r2SCAN+rVV10 with HSE06 band edges gives substitutional Tb on the Ge site in trigonal Ge3 Se2 Te1 (P3m1) (1a site, fractional coordinates 0, 0, 0, growth limit where the defect forms most readily) a ΔE<sub>f</sub>(q = +1) with the Fermi energy at the VBM of 0.71 eV and a ΔE<sub>f</sub>(q = -1) with the Fermi energy at the VBM of 1.87 eV.